DFT results

Rh(111) with 1.0 Cl/nm² on the terrace, etch step *RhCl + *Cl → RhCl2(g) (the Rh is an adatom, and takes Cl from the terrace), 0.99 nm^2 surface supercell by rev-vdW-DF2//r2SCAN+rVV10 (remark: not checked against measurements; its electronic state is in doubt; r2SCAN+rVV10's magnetism here may be an artefact) => reaction energy to the adsorbed products, before desorption -0.17 eV
dimerized Si(100)-(2×1) surface saturated with one H atom per dimer atom, reaction Si-H* + MoCp2H2 → Si-MoH2(C5H5)* + CpH (MoCp2H2 = bis(cyclopentadienyl)dihydridomolybdenum), simulation cell cross-section 1.18 nm² by r2SCAN+rVV10 => H–C separation at the saddle point for the bond that forms 1.59 angstrom, Mo–Si separation at the saddle point for the bond that forms 2.60 angstrom, d$_{TS}$(Si–H) of the bond cleaved in the reaction 2.31 angstrom, Mo-C interatomic distance at the TS geometry (min. of 5 bonds broken in the reaction) 2.18 angstrom, longest molybdenum–carbon distance in the transition state among the 5 such bonds broken in the reaction 2.99 angstrom, lower bound on the imaginary frequency along the reaction coordinate at the transition state 805 1/cm
OH-terminated amorphous SiO$_2$ (4.1 OH nm⁻²), C atom (in a molecule with no bond to the surface; bonded to 2 C and N) of intact adsorbed aniline, surface concentration Γ = 0.69 nm⁻² by HSE06 ΔSCF on r2SCAN+rVV10 geometries (remark: its lab check passed, but had no case like this; one small patch, and a learned potential made the glass; the surface is metastable, as it has a lower form) => C 1s XPS binding energy referred to the vacuum level of the surface before adsorption and calibrated to a single measured peak 291.27 eV
(Zn, H) co-doped anatase TiO$_2$ (1 Zn_Ti + 2 H_i in 8 f.u.), lowest-energy config. found, stress σ = 0 by r2SCAN+rVV10 (remark: this method missed its lab check; these methods wrongly put other TiO2 phases below rutile) => total energy referenced to the rutile polymorph 38.5 meV per formula unit
antipolar orthorhombic (Pbca) HfO2 with Mg on 9.38% of the cation sites and compensating vacancies on 4.69% of the O sites, stress-free, one quasi-random Hf29Mg3O61 cell by r2SCAN+rVV10 => volume per cation site 32.88 Å^3
amorphous 1:3:6 indium-gallium-zinc oxide, Zn atom (bonded to 4 O; 3.60 Å from the defect) at an O vacancy (charge 0; the missing O was bonded to 2 Ga and 2 Zn; nearest metals Ga at 1.4 Å, Ga at 1.6 Å, Zn at 2.1 Å, Zn at 2.5 Å and Zn at 3.3 Å) by r²SCAN (remark: such values missed their lab check; a learned potential made the glass) => ⁶⁷Zn quadrupole coupling constant (C_Q) -14.0 MHz, asymmetry parameter of the nuclear quadrupole interaction 0.43
removal of SH from gaseous MgCl(SH) to leave MgCl by B2GP-PLYP-D3(BJ)//ωB97X-D3(BJ) (remark: not checked against measurements) => BDE at 0 K 3.45 eV
pyridine adsorbed on bare monoclinic ZrO2(-111), undissociated, 0.75 molecules/nm² by r2SCAN+rVV10 => minimum N-Zr distance between adsorbate N and surface Zr 2.41 angstrom
amorphous In-Ga-Zn oxide (In:Ga:Zn = 1:1:4), O atom (neighbours Ga at 1.83 Å (which has 4 O), Ga at 1.94 Å (5 O), Zn at 1.96 Å (4 O)), defect-free, quenched sample 2, 1 eV broadening, energy scale calibrated to ZnO's measured peak by r2SCAN with a full core hole (remark: not checked against measurements; a learned potential made the glass) => O K-edge σ$_{abs}$ at peak 1 of 2 1.00 Mb, O K-edge absorption cross section at the 2nd of 2 peaks 0.93 Mb
reaction Ru(Me-amd)2(CO)* → Ru(Me-amd)(CO)* + Me-amd* on Ru(10-15), Me-amd: N,N'-dimethylacetamidinate by rev-vdW-DF2 (remark: this method missed its lab check; the barrier may be too low, as DFT didn't follow the whole path) => energy barrier for the surface reaction from the adsorbed initial state 0.02 eV
H-transfer step from adsorbed C$_2$H$_6$ to the Mo(110) surface, C$_2$H$_6$* → C$_2$H$_5$* + H* by rev-vdW-DF2 (remark: not checked against measurements) => reaction energy for separately adsorbed reactants and products -0.76 eV
gaseous OsOCl2, name: dichlorooxoosmium by PBE0-D3(BJ)//ωB97X-D3(BJ) (remark: not checked against measurements) => IE_v 9.19 eV, adiabatic ionization energy 9.08 eV, vertical electron affinity (VEA) 2.08 eV, adiabatic electron affinity (AEA) 2.35 eV, VDE of the anion 2.60 eV
Se substituting for Cu at the Σ5 (310)[001] symmetric tilt grain boundary in fcc Cu, one Se atom per 0.20 nm² of boundary, pulled along its normal at 0 K with the lateral lattice held, 40-site bicrystal 3.6 Å across at its narrowest with boundaries 12 Å apart, strain counted from the clean bicrystal's length, tension positive by r²SCAN (remark: not fully relaxed) => normal stress at 13.5% strain 7.9 GPa, normal stress at 15% strain 7.3 GPa
a-In-Zn-O (cation ratio In:Zn = 1:5), Zn atom (neighbours O at 1.94, 1.95 and 1.95 Å; nearest metal Zn at 2.81 Å; 2.3 Å from the defect) at an O vacancy (charge +1; the missing O was bonded to 4 Zn; nearest metals Zn at 1.8 Å, Zn at 2.1 Å, Zn at 2.3 Å, Zn at 2.6 Å and Zn at 3.6 Å) by HSE06 on r2SCAN geometries (remark: not checked against measurements; a learned potential made the glass; it may ionize in a larger cell; the isotropic part lacks core polarization; this form is never the stable one in HSE06) => Fermi contact term a$_{iso}$ for ⁶⁷Zn 140 MHz, principal ⁶⁷Zn hyperfine coupling constant of smallest magnitude 132 MHz, principal value of A(⁶⁷Zn) with the second-largest magnitude 134 MHz, ⁶⁷Zn hyperfine principal value (largest in magnitude) 154 MHz
initially bare InP(110), after adsorbing 1.4 H per nm², 1.47 nm² cell by rev-vdW-DF2//r2SCAN+rVV10 (remark: r2SCAN+rVV10 missed its lab check on level shifts) => surface-modification-induced change in vacuum level relative to the electrostatic potential at the slab center -0.27 eV
gaseous V(O)Me2⁺, singlet, cation of: dimethyloxovanadium by ωB97X-D3(BJ) => V–O separation 1.523 angstrom, V(center)–C(ligand) distance 1.935 angstrom, θ(C–V–C) 89 degrees, angle C-V-O 103 degrees
a-In-Ga-O (cation ratio In:Ga = 1:5), O atom (bonded to 1 In and 2 Ga; 2.37 Å from the defect) at an O vacancy holding two H (charge 0; as two H on metals; the missing O was bonded to 3 Ga; nearest metals Ga at 2.0 Å, Ga at 2.0 Å, Ga at 2.5 Å, Ga at 3.2 Å and Ga at 3.6 Å) by HSE06 on r2SCAN geometries (remark: such values missed their lab check; a learned potential made the glass; the sign means little, as η is near 1) => ¹⁷O quadrupolar coupling constant C_Q -5.04 MHz
monoclinic (P21/c) Hf0.5Zr0.5O2 with Gd on 12.5% of the cation sites and compensating vacancies on 3.12% of the O sites, clamped to the polar phase's (001) plane at -2% biaxial strain, in its own lowest orientation, one quasi-random Hf14Zr14Gd4O62 cell by r2SCAN+rVV10 => volume per cation site 34.45 Å^3, σ$_∥$ (mean in-plane stress, tensile positive) -9.3 GPa
YPdAl [Pnma], r2SCAN structure, axes b < a < c by HSE06 => Sharvin conductance per unit area through the (001) plane 0.292 ×10¹⁵ S/m², Sharvin conductance per unit area through the (100) plane 0.359 ×10¹⁵ S/m², Sharvin conductance per unit area through the (010) plane 0.394 ×10¹⁵ S/m², Sharvin conductance per unit area through the (110) plane 0.407 ×10¹⁵ S/m², Sharvin conductance per unit area through the (101) plane 0.360 ×10¹⁵ S/m², Sharvin conductance per unit area through the (011) plane 0.389 ×10¹⁵ S/m²
gaseous GeCl3(OCH2CF3), name: trichloro(2,2,2-trifluoroethoxy)germane by PBE0-D3(BJ)//ωB97X-D3(BJ) (remark: not checked against measurements) => IE_v 11.15 eV, adiabatic ionization energy 10.48 eV, vertical electron affinity (VEA) 0.48 eV, adiabatic electron affinity (AEA) 2.03 eV, VDE of the anion 3.71 eV
single Al atom adsorbed on a free-standing 1H-MoS$_2$ monolayer containing one substitutional Nb at one Mo site, as-landed position, N$_{sheet}$ = 81 with PBC by HSE06+rVV10 on r2SCAN+rVV10 geometries => HOMO energy referenced to vacuum at the atom-bearing face -6.14 eV, LUMO level, with the atom-side vacuum level as zero -4.10 eV
O transfer from adsorbed MoOCl$_2$ to the Mo/Si-terminated tetragonal MoSi$_2$(110) surface to give MoCl$_2$* and O* by optB88-vdW//rev-vdW-DF2 (remark: this method puts whole depositions too far uphill) => reaction energy for separately adsorbed reactants and products 0.25 eV
N-terminated (10$\bar{1}$1) surface of ε-phase TaN with a layer of adsorbed O atoms, cell cross-section 1.12 nm^2 by r2SCAN+rVV10//rev-vdW-DF2 (remark: not checked against measurements; the surface itself rearranges; may be far too high, as forms that rebuild the surface were set aside) => average formation energy per adsorbed species at 17.9 per square nanometre, relative to O$_2$ in the gas phase -2.79 eV
alpha-AlF$_3$ (01$\bar{1}$2), 6-fold coordinated site, ligand transfer F* + CCl4 → Cl* + CFCl3, which hands Cl to a top Al atom (originally bonded to 6 F), 1.92 nm^2 surface supercell by transition-state theory on r2SCAN+rVV10 (remark: this method missed its lab check on barriers; a higher saddle may lie on the way; the barrier may be largely the molecule's release from another site; the saddle may be that of another motion) => base-10 logarithm of the forward rate per unoccupied site in s⁻¹, from the gas at 1 Torr, 150 °C -1.1, base-10 logarithm of the forward rate per unoccupied site in s⁻¹, from the gas at 1 Torr, 250 °C -0.6, base-10 logarithm of the forward rate per unoccupied site in s⁻¹, from the gas at 1 Torr, 350 °C -0.2, log10 of the kinetic constant in s⁻¹ for the adsorbed molecule passing over the barrier at 150 °C 2.8, log10 of the kinetic constant in s⁻¹ for the adsorbed molecule passing over the barrier at 250 °C 4.7, log10 of the kinetic constant in s⁻¹ for the adsorbed molecule passing over the barrier at 350 °C 6.0